[r2SCAN] amorphous In-Zn oxide (In:Zn = 1:1), O atom (bonded to 3 In and 1 Zn; 2.71 Å from the defect) at an O vacancy holding two H (charge +2; as one H on metal and a hydroxyl; the missing O was bonded to 3 In; nearest metals In at 1.9 Å, In at 2.3 Å, In at 2.7 Å, Zn at 3.3 Å and Zn at 3.4 Å) (remark: such values missed their lab check; a learned potential made the glass; includes a lasting rearrangement of the glass): quadrupole coupling C_Q of ¹⁷O = -2.19 MHz, field-gradient asymmetry η = 0.32
[r2SCAN+rVV10] sp²-bonded amorphous phase of BN, reaction B-N + H2S → B-SH + H-N of one molecule with one B-N bond, attack at the B of one BN3 unit, 1.51 Å bond taken as typical, leaving N shared by 3 B at 102° and 125° to this bond (remark: barely checked against measurements; the glass is a bond-switching model; probably about 0.2 eV too low, to judge by coupled cluster on molecules; the highest of 3 saddles; a higher saddle may lie on the way): transition-state energy (relative to the free gas and the empty glass) = 2.87 eV, activation barrier (from the molecule's lowest state beside the bond) = 3.03 eV
[r2SCAN] 4H-carborundum, V_C-Ga_Si pair, 4H phase, charge state -1, on the C site coordinated by 4 Si at 1.89 Å and the Si site coordinated by 4 C at 1.89 to 1.90 Å (remark: the vacancy's electrons may be shared out unevenly): Bader charge of Si (mean over 2 atoms 3.2 Å from the defect's centre) = 2.78 e, Bader charge of Si (one atom 3.3 Å from the defect's centre) = 2.78 e, Bader charge of C (mean over 2 atoms 3.3 Å from the defect's centre) = -2.79 e, Bader charge of Si (one atom 3.7 Å from the defect's centre) = 2.78 e, Bader charge of C (one atom 3.7 Å from the defect's centre) = -2.71 e, Bader charge of C (one atom 3.9 Å from the defect's centre) = -2.77 e
[HISS] N on O's site near the interface of amorphous HfO2 on amorphous InGaZn4O7, 2.9 Å into the amorphous InGaZn4O7 from interface 2, at a site bonded to 1 Ga + 3 Zn (remark: one site in one model; the glass itself may hold the carrier; includes a wider rearrangement of the stack; not converged with the cell's size; its depth differs with its charge; the same calculation in HSE06 missed its lab check): transition level above valence band of amorphous InGaZn4O7 (+4/+3) = 2.54 eV, transition level above valence band of amorphous InGaZn4O7 (+3/-1) = 2.69 eV
[r2SCAN-D4//ωB97X-D3(BJ)] protolytic elimination of HBr from SiBr(NH2)3 + NH3 to form Si(NH2)4 in the gas phase (remark: the same calculation in ωB97M-V missed its lab check on activation energies): transition-state enthalpy at 298 K (relative to the separated reactants, singlet path, step 1 of 2) = 45.3 kJ/mol
[r2SCAN-D4/SMD//B3LYP-D4] oxidation of the silicon model compound Si(SiH3)3–H at the Si–H bond with HO2⁻ in water, stepwise oxidative pathway, 1 M etchant, 2 added explicit waters (remark: this method missed its lab check): Gibbs energy barrier at 25 °C (largest rise from the reactants or any minimum reached first) = 45.8 kJ/mol, log10 of the Eyring rate per bond in s⁻¹ (25 °C, 1 mol/L of etchant) = 4.8
[DD-PBE0 on HSE06 geometries] elemental silicon, H_i-S_Si pair, charge 0, spin 1/2, about C3v symmetry, nucleus: Si with 1 H at 1.52 Å and 3 Si at 2.33 Å, 4.53 Å from the atom with the most spin (remark: the cell is far too small for this state; the isotropic part lacks core polarization): isotropic ²⁹Si hyperfine coupling a = -31.5 MHz, axial ²⁹Si hyperfine coupling b (A∥ = a + 2b) = -0.22 MHz
[HSE06] zinc-blende SiGe, V_Si-V_Ge pair, an ordered alloy, charge +1, spin 1/2, about Cs symmetry, nucleus: Si with 4 Ge at 2.40 Å, 11.8 Å from the atom with the most spin: net spin on the atom (in its Voronoi cell) = 0.007 electrons, net s spin on the atom (in its PAW sphere) = 0.001 electrons, net p spin on the atom (in its PAW sphere) = 0.002 electrons